DFT results

ordered Sn₀.₂Ge₀.₈Se₀.₄Te₀.₆ (Cm), neutral H at an interstitial site, 30-atom cell by r2SCAN => calculated widest gap near the Fermi level 0.355 eV, calculated gap between filled and empty levels 0.000 eV
ordered InTe₀.₅Se₀.₅ (R3m), 2D form, 1 layer by PBE+D3(BJ) => formation energy -0.3 eV per atom
PbS (lead(II) sulfide) (P6₃mc), (112̄0) surface plane, 6.2 Å film by PBEsol => ionization energy 5.0 eV; vs experimental value: PbS (Fm-3m): ionisation energy = 5 eV (photoemission threshold)
hexagonal GaTe (P63/mmc) by vdW-DF-cx (remark: doubtful) => density of states within about 0.2 eV of the Fermi level 0.020 states/eV per atom